First-principles data

Crystal	Symmetry	System	experiment	Functional	Remark	Mean electron mass [m_e]
Li2SrGeS3Se	Cm, No. 8	-	-	DFT (PBEsol)	-	0.41
InBPAs	Pmn21	-	-	SCAN	-	0.34
InS	P63/mmc	-	InS (orthorhombic, Pnnm): electron mass 0.4 m_e	GLLB-SC	-	0.21
Ca2SeF2	P-3m1, No. 164	in the Ca2SF2 lattice	-	DFT-LDA	-	0.63
C24H16	P21	at 2 GPa	-	DFT-LDA	-	2.28
BeCd3S4	I-42m, No. 121	uniaxial [110] strain of -1%	-	TASK	-	0.25
Hf2ZrSnS8	P-1, No. 2	P-1 ordering	-	rev-vdW-DF2	doubtful	0.48
HfZrSnO6	I4mm	-	-	r²SCAN+rVV10	-	0.34
CdH2	Pbcn, No. 60	-	-	DFT-LDA	-	0.23
AlPGeS	P3m1, No. 156	in the AlPSiS lattice	-	LDA+SOC	-	0.49
SrSiCl6	Fm-3m, No. 225	-	-	TASK	doubtful	0.64
delafossite InAgO2	R-3m, No. 166	-	-	r2SCAN meta-GGA	-	0.31
RbAlP	C2/m, No. 12	uniaxial [010] strain of +1.6%, laterally clamped	-	GLLB-SC	-	0.53
Pb2MgSbP	Cmc21	-	-	DFT (PBEsol)	doubtful: the gap is so narrow that the bands may be inverted	0.34
Bi7SbS12	Pm, No. 6	-	-	r²SCAN+D3(BJ)	-	0.50
CaZnOTe	P6_3mc, No. 186	-	-	r2SCAN meta-GGA	-	0.27
UBi2O6	P-3m1, No. 164	biaxially strained by +3% in the (0001) plane	-	r²SCAN+D4	-	3.89
LiKSO4	I-4, No. 82	-	-	DFT (PBEsol)	-	0.62
Sr2OTe	P4/nmm, No. 129	-	-	OFR2	-	0.36
NaClF6	R-3m, No. 166	-	-	r2SCAN meta-GGA	doubtful	2.42
SrTa2O6	P-31m, No. 162	(10-10)-plane biaxial strain: +2.4%, cell clamped out of plane	-	DFT (PBEsol)	doubtful	1.50
Pb2YNbO6	C2/m, No. 12	-	-	LMBJ	-	1.03
Ba2SrTi3O9	Amm2	-1.5% biaxial strain in the (010) plane	-	r2SCAN meta-GGA	-	0.68
B6As5Sb	Cm, No. 8	-	-	GFN1-xTB (tight binding)	doubtful	0.33
ScBiGa2O6	P-3, No. 147	in the YScGa2O6 lattice	-	r2SCAN meta-GGA	-	1.04
2H-BaNiO3	P6_3/mmc, No. 194	-	-	DFT-LDA	-	1.31
PbHfSe3	Pm-3m, No. 221	-	-	HLE16	doubtful	0.30
ordered MgSe0.5Te0.5	Cm, No. 8	Cm ordering	-	AK13	-	0.38
SiCl2F3I	Cmce, No. 64	at p = 0.5 GPa	-	r²SCAN+D3(BJ)	-	1.64
BeHgZn3S5	Imm2, No. 44	-	-	r2SCAN meta-GGA	-	0.24
MgCd2WN4	I-42m, No. 121	-	-	DFT (PBEsol)	-	0.53
Sr2BiSbO6	R-3, No. 148	at p = 12 GPa	-	N12	-	0.52